Calculations on the (010) surface plane of sodium cobalt nickel oxide NaCoNi2O6 (space group C2/m) (12.5 Å thin film) with DFT-PBEsol yield a surface energy of 1.50 J/m². With DFT (r2SCAN), we obtain for the (001) surface plane of B1 yttrium monosulfide (16.4 Å thin film) a surface energy of 0.68 J/m². With r2SCAN+SOC, we obtain for the (100) surface plane of TiSiNbGe3 (space group C2) (8.6 Å thin film) (remark: doubtful: it includes the strain energy of another functional's geometry) a surface energy of 1.57 J/m². Calculations on the (010) surface plane of intermetallic La2In (space group Pnma) (11.1 Å thin film) with DFT (r2SCAN) yield a surface energy of 0.81 J/m². Calculations on the (110) surface plane of intermetallic YZr2Zn (space group P4mm) (4.6 Å thin film) with PET-OMat-S (machine-learned potential) yield a surface energy of 1.05 J/m². With DFT (LDA), we obtain for the (010) surface plane of scandium silver fluoride ScAgF4 (space group P2_1/c) (5.2 Å thin film) (remark: doubtful: it includes the strain energy of another functional's geometry) a surface energy of 0.45 J/m². Calculations on the (100) surface plane of intermetallic Ni3Al2 (space group Fdd2) (4.2 Å thin film) with hybrid DFT (HSE06) (remark: doubtful: it includes the strain energy of another functional's geometry) yield a surface energy of 2.06 J/m². Calculations on the (10-10) surface plane of intermetallic Hf6PdGa2 (space group P-62m) (6.7 Å thin film) with hybrid DFT (HSE06) (remark: doubtful: it includes the strain energy of another functional's geometry) yield a surface energy of 2.04 J/m². With DFT (r2SCAN), we obtain for the (010) surface plane of BaPbHgO2Br2 (space group Cm) (8.2 Å thin film) a surface energy of 0.35 J/m². With hybrid DFT (HSE06), we obtain for the (110) surface plane of palladium selenide Pd3Se (space group Cmcm) (4.5 Å thin film) (remark: doubtful: it includes the strain energy of another functional's geometry) a surface energy of 0.99 J/m². With vdW-DF-cx, we obtain for the (10-10) surface plane of titanium rhodium phosphide TiRhP (space group P-62m) (16.2 Å thin film) (remark: doubtful: it includes the strain energy of another functional's geometry) a surface energy of 2.76 J/m². Calculations on the (100) surface plane of Ba2Mn3As2O2 (space group I4/mmm) (3.9 Å thin film) with MACE-MPA-0 (machine-learned potential) (remark: not the ground state) yield a surface energy of 0.48 J/m². With MACE-MPA-0 (machine-learned potential), we obtain for the (010) surface plane of chromium nickel boride Cr2NiB2 (space group Immm) (10.8 Å thin film) a surface energy of 3.15 J/m². With DFT (r2SCAN), we obtain for the (100) surface of MgIr8 (space group I4/mmm) (8.2 Å film) a surface energy of 3.06 J/m². With r2SCAN+SOC, we obtain for the (100) surface plane of zirconium molybdenum germanide Zr2MoGe2 (space group P4/mbm) (10.2 Å thin film) (remark: doubtful: it includes the strain energy of another functional's geometry) a surface energy of 2.36 J/m². Calculations on the (110) surface of VNi2Ga (space group Fm-3m) (6.1 Å film) with DFT (r2SCAN) yield a surface energy of 2.03 J/m². Calculations on the (100) surface of HfCuSiAs (space group P4/nmm) (3.6 Å film) with r2SCAN+SOC yield a surface energy of 1.49 J/m². Calculations on the (10-10) surface plane of intermetallic SrPtZn (space group P-62m) (12.5 Å thin film) with DFT (r2SCAN) yield a surface energy of 0.86 J/m². Calculations on the (0001) surface of La2O3 (space group R-3c) (10.3 Å film) with DFT-PBEsol yield a surface energy of 1.02 J/m². With DFT (r2SCAN), we obtain for the (11-20) surface plane of GaPbIO6 (space group P312) (10.3 Å thin film) a surface energy of 1.04 J/m². Calculations on the (110) surface of V4MoIr5 (space group P4/mmm) (7.7 Å film) with r2SCAN+SOC (remark: doubtful: it includes the strain energy of another functional's geometry) yield a surface energy of 3.28 J/m². Calculations on the (001) surface plane of lithium calcium antimonide LiCaSb (space group Pnma) (8.2 Å thin film) with DFT (LDA) yield a surface energy of 0.87 J/m². With DFT-PBEsol, we obtain for the (100) surface plane of Cd3SSeTe (space group Imm2) (8.7 Å thin film) a surface energy of 0.31 J/m². With HISS, we obtain for the (110) surface plane of Ga2GeBi (space group I-42d) (10.6 Å thin film) (remark: doubtful: it includes the strain energy of another functional's geometry) a surface energy of 0.45 J/m². Calculations on the (110) surface plane of intermetallic Y2IrNi (space group Amm2) (8.4 Å thin film) with DFT (r2SCAN) yield a surface energy of 1.27 J/m². With DFT (r2SCAN), we obtain for the (001) surface plane of intermetallic LaRhSn2 (space group Cmcm) (4.6 Å thin film) a surface energy of 0.98 J/m². With r2SCAN+SOC, we obtain for the (001) surface plane of intermetallic Pt2Ag (space group P2_1/m) (8.3 Å thin film) (remark: doubtful: it includes the strain energy of another functional's geometry) a surface energy of 1.57 J/m². With SCAN+rVV10, we obtain for the (110) surface plane of intermetallic Ca2LaIr (space group Pnma) (8.9 Å thin film) (remark: doubtful: it includes the strain energy of another functional's geometry) a surface energy of 0.71 J/m². Calculations on the (11-20) surface plane of KNCO (space group R3m) (6.2 Å thin film) with DFT-PBEsol yield a surface energy of 0.18 J/m². With hybrid DFT (HSE06), we obtain for the (110) surface plane of Ru4GeSi3 (space group P4/mmm) (6.2 Å thin film) (remark: doubtful: it includes the strain energy of another functional's geometry) a surface energy of 1.85 J/m². With hybrid DFT (HSE06), we obtain for the (101) surface plane of calcium nickel silver germanide CaNiAgGe (space group P4/nmm) (11.0 Å thin film) (remark: doubtful: it includes the strain energy of another functional's geometry) a surface energy of 0.55 J/m². Calculations on the (110) surface plane of intermetallic Ti3Fe4Ga (space group P4/mmm) (8.2 Å thin film) with SOGGA (remark: doubtful: it includes the strain energy of another functional's geometry) yield a surface energy of 2.72 J/m².